{"formula": "Al3InN2PAs", "sg": "Cm", "xc": "r²SCAN", "theoretical density [g/cm³]": 4.117, "mean NN distance [Å]": 2.098, "a-axis lattice constant [Å]": 12.34, "cell parameter along the b axis [Å]": 3.532, "lattice parameter c [Å]": 6.188, "lattice parameter β (conventional cell) [°]": 99.47}
{"formula": "Ba9TeSe2", "sg": "C2/m, No. 12", "xc": "GGA-PBEsol", "theoretical density [g/cm³]": 4.086, "mean NN distance [Å]": 3.554, "a-axis lattice constant [Å]": 7.803, "cell parameter along the b axis [Å]": 13.51, "lattice parameter c [Å]": 12.01, "lattice parameter β (conventional cell) [°]": 102.4}
{"formula": "In6N5P", "sg": "P31m, No. 157", "xc": "r²SCAN", "theoretical density [g/cm³]": 6.440, "mean NN distance [Å]": 2.192, "a-axis lattice constant [Å]": 6.314, "lattice parameter c [Å]": 5.899, "first-shell ⟨d⟩ at the In site [Å]": 2.180}
{"formula": "ScCu2AlO4", "sg": "P-3m1, No. 164", "xc": "r²SCAN", "theoretical density [g/cm³]": 4.828, "mean NN distance [Å]": 1.883, "a-axis lattice constant [Å]": 3.029, "lattice parameter c [Å]": 11.39, "average nearest-neighbor distance at the 6-coordinate Al site [Å]": 1.973}
{"formula": "In3Ga2P3As2", "sg": "R3m, No. 160", "xc": "GGA-PBEsol", "theoretical density [g/cm³]": 4.965, "mean NN distance [Å]": 2.467, "a-axis lattice constant [Å]": 4.086, "lattice parameter c [Å]": 50.42, "average nearest-neighbor distance at the 4-coordinate As site [Å]": 2.580}
{"formula": "MgScRh", "sg": "I4mm", "xc": "r²SCAN", "theoretical density [g/cm³]": 5.168, "mean NN distance [Å]": 2.712, "a-axis lattice constant [Å]": 3.211, "lattice parameter c [Å]": 10.73, "average nearest-neighbor distance at the 8-coordinate Rh site [Å]": 2.724}
{"formula": "BiSb3", "sg": "R-3m, No. 166", "xc": "r²SCAN", "theoretical density [g/cm³]": 7.142, "mean NN distance [Å]": 2.931, "a-axis lattice constant [Å]": 8.776, "lattice parameter c [Å]": 12.01, "average nearest-neighbor distance at the 3-coordinate Bi site [Å]": 3.008}
{"formula": "Au2CrO2", "sg": "P-3m1", "xc": "r²SCAN", "theoretical density [g/cm³]": 12.14, "mean NN distance [Å]": 2.082, "a-axis lattice constant [Å]": 2.926, "lattice parameter c [Å]": 8.818, "first-shell ⟨d⟩ at the Au site [Å]": 2.266}
{"formula": "MnPtO4", "sg": "I41md, No. 109", "xc": "r²SCAN", "remark": "not the ground state", "theoretical density [g/cm³]": 8.643, "mean NN distance [Å]": 1.897, "a-axis lattice constant [Å]": 6.330, "lattice parameter c [Å]": 6.024, "average nearest-neighbor distance at the 6-coordinate Mn site [Å]": 1.900}
{"formula": "Sr2AuAl", "sg": "R3m", "xc": "r²SCAN", "theoretical density [g/cm³]": 4.598, "mean NN distance [Å]": 2.977, "a-axis lattice constant [Å]": 4.513, "lattice parameter c [Å]": 24.52, "average nearest-neighbor distance at the 3-coordinate Au site [Å]": 2.606}
{"formula": "Pd7Sb", "sg": "Fm-3m, No. 225", "xc": "r²SCAN", "theoretical density [g/cm³]": 11.59, "mean NN distance [Å]": 2.800, "a-axis lattice constant [Å]": 7.919, "average nearest-neighbor distance at the 12-coordinate Sb site [Å]": 2.800}
{"formula": "Na8SeS3", "sg": "Pm-3m, No. 221", "xc": "r²SCAN", "theoretical density [g/cm³]": 2.111, "mean NN distance [Å]": 2.832, "a-axis lattice constant [Å]": 6.561, "average distance from Se to its 8 nearest neighbors [Å]": 2.882, "average distance from S to its 8 nearest neighbors [Å]": 2.828}